{"formula": "Bi1 Ga1 O8 V2", "sg": "P-1", "xc": "PBEsol", "formation energy from the elements [eV/atom]": -2.07}
{"formula": "Ag2 Cl3 Rb1", "sg": "Immm", "xc": "PBEsol", "formation energy from the elements [eV/atom]": -0.96}
{"formula": "Mg2Cd2S3Te", "sg": "P3m1", "xc": "LDA", "remark": "doubtful: it includes the strain energy of another functional's geometry", "formation energy from the elements [eV/atom]": -0.95}
{"formula": "Se1 Si2", "sg": "Cmcm", "xc": "r2SCAN", "remark": "doubtful: it includes the strain energy of another functional's geometry", "formation energy from the elements [eV/atom]": -0.20}
{"formula": "In1 Mg3 O1", "sg": "Pm-3m", "xc": "r2SCAN+D3(BJ)", "formation energy from the elements [eV/atom]": -1.10}
{"formula": "Ti4MoWSe2Te10", "sg": "Cm", "xc": "r2SCAN+rVV10", "formation energy from the elements [eV/atom]": -0.56}
{"formula": "Fe3 Pd1 Pt2", "sg": "P4/mmm", "xc": "PET-OMat-S (machine-learned potential)", "formation energy from the elements [eV/atom]": -0.17}
{"formula": "Sn2TiO4", "sg": "P42/mbc", "xc": "LDA", "remark": "doubtful: it includes the strain energy of another functional's geometry", "formation energy from the elements [eV/atom]": -2.37}